We ran harmonic transition-state theory on r2SCAN+rVV10//rev-vdW-DF2 on bond scission in HCOOH* to give HCO* and OH* on Ru(0001) with a pre-existing CH₃ adlayer of density 5.9 nm⁻² (1.02 nm² surface supercell) (remark: the same calculation in rev-vdW-DF2 missed its lab check on clean surfaces' barriers; an adsorbed state may be short-lived) and found that its 300 °C reverse rate constant per site at unit coverages, log10(k/s⁻¹) is 6.0.
We ran harmonic transition-state theory on r2SCAN+rVV10//rev-vdW-DF2 on the reaction MoHCp(CO)3* → MoH(cyclo[CCHCHCHCH])(CO)3* + H* on Mo(110) (remark: the same calculation in rev-vdW-DF2 missed its lab check on barriers; an adsorbate's ring lies on the surface, and has nearly left its metal; a much lower path may exist; it probably has a faster way to split) and found that its 300 °C reverse rate constant per site at unit coverages, log10(k/s⁻¹) is -4.2.